First-principles data

SrTiO3 (Amm2), +1.6% uniaxial strain along [100], other dimensions held by rigid-ion Morse (force field) (remark: doubtful) => energy difference ΔE with respect to the unstrained lattice 2.346 meV atom⁻¹, applied uniaxial stress (σ > 0 for tension) 3.772 GPa
La4Mn3FeSi4 (Pmm2), -1.5% biaxial strain in the (001) plane by PET-OMat-S (machine-learned potential) => energy difference ΔE with respect to the unstrained lattice 2.572 meV atom⁻¹, avg. in-plane stress (+ = tension) -1.246 GPa